{"compound": "amorphous Al2O3 on bixbyite In2O3(001)", "system": "Hf on In's site with added H (charge +2; 3.6 Å into the bixbyite In2O3 from the interface; nearest its centre are H at 1.5 Å, Hf at 1.5 Å and O at 1.8 Å) in a stack", "method": "PBEsol on HSE06 geometries", "remark": "atoms' shifts narrowly missed their lab check; one small model of the interface", "initial-state In 3d XPS shift produced by the defect at a single atomic site 2.6 Å from its center [eV]": 0.82, "initial-state In 3d XPS shift produced by the defect at a single atomic site 2.7 Å from its center [eV]": 0.86, "initial-state In 3d XPS shift produced by the defect at a single atomic site 2.8 Å from its center [eV]": 0.72, "initial-state In 3d XPS shift produced by the defect at a single atomic site 2.9 Å from its center [eV]": 0.65, "mean initial-state O 1s core-electron binding energy shift (ΔCEBE) induced by the defect on 2 atoms lying 3.3 Å from its centre [eV]": 0.60, "initial-state In 3d XPS shift produced by the defect at a single atomic site 3.7 Å from its center [eV]": 0.72}
{"compound": "amorphous Al2O3 film on amorphous In3GaZn2O8", "system": "W on In's site with added H (charge +3; spin moment 1 μB; 7.0 Å into the amorphous In3GaZn2O8 from the interface; nearest its centre are O at 1.0 Å, H at 1.5 Å and W at 1.5 Å) in a stack", "method": "PBEsol on HSE06 geometries", "remark": "atoms' shifts narrowly missed their lab check; one small model of the interface; includes a wider rearrangement of the stack", "initial-state In 3d XPS shift produced by the defect at a single atomic site 3.5 Å from its center [eV]": 0.75, "initial-state O 1s XPS shift produced by the defect at a single atomic site 3.5 Å from its center [eV]": 1.44, "initial-state Zn 2p XPS shift produced by the defect at a single atomic site 3.9 Å from its center [eV]": 0.81, "initial-state In 3d XPS shift produced by the defect at a single atomic site 4.0 Å from its center [eV]": 0.92, "initial-state O 1s XPS shift produced by the defect at a single atomic site 4.7 Å from its center [eV]": 0.98}
{"compound": "amorphous Al2O3 film on amorphous InGa3Zn2O8", "system": "Ga vacancy with added H (charge 0; 1.5 Å into the amorphous InGa3Zn2O8 from the interface; nearest its centre are O at 1.0 Å, Zn at 1.2 Å and H at 1.7 Å) in a stack", "method": "PBEsol on HSE06 geometries", "remark": "atoms' shifts narrowly missed their lab check; one small model of the interface; includes a wider rearrangement of the stack; atoms move off their sites", "initial-state In 3d XPS shift produced by the defect at a single atomic site 3.0 Å from its center [eV]": 0.12, "initial-state Ga 2p XPS shift produced by the defect at a single atomic site 3.0 Å from its center [eV]": -0.15, "initial-state O 1s XPS shift produced by the defect at a single atomic site 3.1 Å from its center [eV]": -0.04, "initial-state O 1s XPS shift produced by the defect at a single atomic site 3.3 Å from its center [eV]": 1.85, "initial-state O 1s XPS shift produced by the defect at a single atomic site 3.5 Å from its center [eV]": 0.50, "initial-state Al 2p XPS shift produced by the defect at a single atomic site 3.5 Å from its center [eV]": -0.39}
{"compound": "amorphous HfO2 film on amorphous In2O3", "system": "O vacancy with added N (charge +5; 0.4 Å into the amorphous In2O3 from the interface; nearest its centre are N at 0.0 Å, O at 1.2 Å and O at 1.3 Å) in a stack", "method": "PBEsol on HSE06 geometries", "remark": "atoms' shifts narrowly missed their lab check; one small model of the interface; includes a wider rearrangement of the stack; an unsure alignment; atoms move off their sites; the passivant doesn't stay bonded at the defect; a lower structure may be missing", "initial-state In 3d XPS shift produced by the defect at a single atomic site 3.5 Å from its center [eV]": 0.75, "initial-state O 1s XPS shift produced by the defect at a single atomic site 3.6 Å from its center [eV]": 1.09, "initial-state O 1s XPS shift produced by the defect at a single atomic site 3.7 Å from its center [eV]": 0.81, "initial-state Hf 4f XPS shift produced by the defect at a single atomic site 3.7 Å from its center [eV]": 0.39}